HSE06 gives Cd5SeS4 in R3m, No. 160 a volume of 26.2 Å³/atom. r2SCAN+rVV10 gives Y3GaO6 in Cmc21, No. 36 (along: 0 1 0) an ideal tensile strength of 16.5 GPa and a tensile strain at the peak stress of 16 %. r²SCAN predicts that the (101) surface of Ti2BC in Cmcm has a surface energy of 2.24 J/m2. r²SCAN gives CaHf2Ir3 in P4/mmm, No. 123 a density of 14.64 g/cm³, an energy above competing phases of -3 meV/atom, a cohesive energy of 6.90 eV/atom and a states at Fermi level of 0.42 per eV per atom. harmonic phonons (r2SCAN+U, with PBEsol+U's Born charges) gives Cu(IO3)2 in P21 a lowest optical phonon at Γ (negative if imaginary) by r2SCAN+U of 68 cm⁻¹, a highest phonon at Γ without the LO shift by r2SCAN+U of 803 cm⁻¹, a lowest phonon among the waves that double the cell (negative if imaginary) by r2SCAN+U of 37 cm⁻¹, a top of the phonon spectrum by r2SCAN+U of 819 cm⁻¹, a mean phonon frequency by r2SCAN+U of 337 cm⁻¹ and a ratio of the lowest phonon gap's upper edge to its lower (1 if there is no gap) by r2SCAN+U of 1.09. r2SCAN+D4 predicts that Pt5Ag7 in P-3m1 has a net moment of 0.00 μB/atom. HSE06 predicts that Cu2ZnSiSe4 in Pmn21 has an energy of formation of -0.55 eV/atom. r²SCAN predicts that LaCoGeN in P4/nmm, No. 129 has a net moment of 0.00 μB/atom.